| Compound | Space group | Case | Method | Net spin on all the Si atoms [electrons] | Net spin on all the V atoms [electrons] |
|---|---|---|---|---|---|
| diamond cubic Si | Fd-3m | vanadium (V, which isn't a vacancy) on Si's site, charge -1, spin 1, about Td symmetry | HSE06 | -0.24 | 2.23 |